crystal & symmetry & case & method & E$_f$ [eV] \\
\hline
GaGe$_2$SbTe$_5$ & P3m1, #156 & neutral Va$_\text{Te}$ (next to 6 Ge), pure-element reservoirs, 36-atom supercell & rev-vdW-DF2 & 1.38 \\
TaNb3N4 & P-6m2 & neutral N vacancy (next to 6 Nb), 32-atom cell, from the pure elements & r2SCAN & 3.41 \\
ScIn$_2$AlO$_6$ & R3, #146 & neutral Va$_\text{Al}$, pure-element reservoirs, 40-atom supercell & SevenNet-l3i5+D3(BJ) (machine-learned potential) & 11.62 \\
BaSrTiO$_4$ & I4mm, #107 & neutral Va$_\text{O}$ (site 1 of 3), pure-element reservoirs, 35-atom supercell & MACE-MPA-0 (machine-learned potential) & 4.86 \\